Calculated properties

W substituting for Ni at the Σ5 (310)[001] symmetric tilt grain boundary in CsCl-type NiAl, one solute atom per 0.78 nm²
functional: DFT (r2SCAN)
remark: not checked against measurements; the host has moments that may be an artifact
fracture-surface segregation energy, lowest over the sites of both surfaces, relative to substitutional solute in bulk NiAl (negative = attractive): -0.74 eV